Computed values

Task: estimate the r²SCAN result for HfRuGa2 (P21/m, No. 11).
Answer: occupation n_5d per Hf atom 2.9, hafnium 5d band centre (filled states only, Fermi level at zero) -2.81 eV, occupation n_4d per Ru atom 7.4, ruthenium 4d band centre (filled states only, Fermi level at zero) -2.58 eV, occupation n_4s per Ga atom 1.0 and gallium 4s band centre (filled states only, Fermi level at zero) -7.43 eV